crystal & space group & case & theory & remark & result \\
\hline
CdIn$_2$S$_4$ (cadmium indium sulfide) & I-42m & under +4.5% shear between [001] and [100] & PET-MAD-S 1.6 (machine-learned potential) & - & strain energy per atom 3.355 meV per atom; σ$_{shear}$ 0.931 GPa \\
MgTaIrZn & F-43m & - & HSE & - & effective mass of electrons 0.47 m_0 \\
VS$_2$ (vanadium disulfide) & R3m & -3.6% [1-100] uniaxial strain, lateral dimensions fixed & SCAN+rVV10 & - & theoretical energy gap 0.00 eV \\
TaCuGeSi & P4/nmm & - & SevenNet-l3i5 (machine-learned potential) & - & mean atomic volume 14.6 A^3/atom \\
CuBiOTe & P4/nmm & uniaxial strain ε = -1.5% along [100] & GGA-PBEsol & without LO-TO splitting & highest Γ-point phonon frequency 387 cm-1 \\
Au$_2$In$_2$SnSb & R3m & - & HSE03 & - & DOS near E$_F$ (about ±0.2 eV) 0.333 states/eV per atom \\
TiTaV$_2$Ge$_2$ & P4mm & - & r²SCAN & - & formation energy from the elements -0.55 eV/atom \\
Te$_3$SeO$_8$ & C2 & - & r²SCAN & - & formation energy from the elements -0.95 eV/atom \\
MgZn$_4$SSe$_4$ & I-4m2 & uniaxial strain ε = -2% along [001] & GGA-PBEsol & - & mean atomic volume 22.3 A^3/atom \\
PbGe3Se2Te2 & Cm & - & PET-OMat-S (machine-learned potential) & - & bulk modulus 30 GPa \\
Pb$_2$BiNbO$_6$ & R3 & - & N12-SX & - & theoretical minimum direct band gap 3.704 eV \\
V$_5$Ni & P2/m & - & PBEsol+DMFT & - & theoretical energy gap 0.00 eV \\
RbLiCdO2 & P3m1 & - & r²SCAN & - & mean atomic volume 15.5 A^3/atom \\
Lu$_3$S$_4$ & C2/m & - & SevenNet-l3i5 (machine-learned potential) & - & Voigt–Reuss–Hill shear modulus 31.46 GPa; Young's modulus (Voigt–Reuss–Hill average) 80.54 GPa; maximum zone-centre vibrational frequency of the computational cell 329.8 cm-1; Poisson's ratio (Voigt–Reuss–Hill average) 0.280; v$_L$ (polycrystal) 3.898 km s⁻¹; aggregate shear-wave velocity V$_S$ 2.155 km s⁻¹ \\
CsBe$_2$Cl$_5$ & C2 & - & HSE & - & bulk modulus 11 GPa \\
MgLa$_2$Y & P4mm & +1.6% biaxial strain parallel to (001) & SCAN & - & theoretical energy gap 0.00 eV \\
Al$_4$ZrTiO$_{10}$ & Amm2 & - & HSE & without LO-TO splitting & highest Γ-point phonon frequency 884 cm-1 \\
ordered Mg$_{0.5}$Zn$_{0.5}$S & P-4m2 & - & GGA-PBEsol & - & energy relative to the R3m phase -3.67 meV per atom \\
ZrTa2AlC2 & P63/mmc & - & MS2 & - & DOS near E$_F$ (about ±0.4 eV) 0.281 states/eV per atom \\
RbMgSb & P4/nmm & - & GGA-PBEsol & - & mean atomic volume 33.2 A^3/atom \\
Ba$_2$AgO$_4$ & I4/mmm & - & HSE & - & bulk modulus 99 GPa \\
Mg$_2$LaTaO$_6$ & P2$_1$/c & - & GGA-PBEsol & - & Voigt–Reuss–Hill shear modulus 71.29 GPa; Young's modulus (Voigt–Reuss–Hill average) 184.7 GPa; Poisson's ratio (Voigt–Reuss–Hill average) 0.296; v$_L$ (polycrystal) 6.250 km s⁻¹; aggregate shear-wave velocity V$_S$ 3.366 km s⁻¹ \\
Cs$_2$Li$_2$SeTe & P4mm & - & AM05 & - & formation energy from the elements -1.09 eV/atom \\
ordered Ge$_{0.125}$Si$_{0.875}$ & P3m1 & -1% biaxial strain parallel to (10-10) & OFR2 & - & mean atomic volume 19.9 A^3/atom \\
RuIrNi$_2$Si$_8$ & P4/mmm & - & r²SCAN & - & 300 K lattice-scattering resistivity in the basal plane 19.57 μΩ·cm; c-axis ρ$_e$-ph at 300 K 28.54 μΩ·cm; electron-phonon coupling parameter 0.545; mean free path of electrons at 300 K 7.188 nm \\
Cd$_2$MgSeTe$_2$ & Imm2 & - & GGA-PBEsol & - & aggregate shear-wave velocity V$_S$ 1.649 km s⁻¹; Debye temperature (elastic) 174.7 K \\
SrNiGa$_3$ & I4mm & - & SCAN & - & DOS near E$_F$ (about ±0.2 eV) 0.467 states/eV per atom \\
Ba2Pd2SiGe5 & Amm2 & +3.6% shear strain between [010] and [100] & GGA-PBEsol & - & lowest zone-center optical phonon frequency (negative if imaginary) 82.82 cm-1 \\
InGa3AlP5 & R3m & on the lattice of InGa3AlAs5 & SevenNet-l3i5 (machine-learned potential) & - & lowest zone-center optical phonon frequency (negative if imaginary) 54.75 cm-1 \\
ScGaO$_2$Se & P4mm & - & GGA-PBEsol & doubtful & total (electronic + ionic) dielectric constant 14.7 \\
K$_2$In$_2$As$_2$O & C2/m & - & HSE & - & formation energy from the elements -0.81 eV/atom \\
Mg2Cd2SeTe3 & Amm2 & - & PET-OMat-S (machine-learned potential) & - & Voigt–Reuss–Hill shear modulus 12.95 GPa; Young's modulus (Voigt–Reuss–Hill average) 34.72 GPa; Poisson's ratio (Voigt–Reuss–Hill average) 0.341; v$_L$ (polycrystal) 3.435 km s⁻¹; aggregate shear-wave velocity V$_S$ 1.687 km s⁻¹; Debye temperature (elastic) 174.9 K \\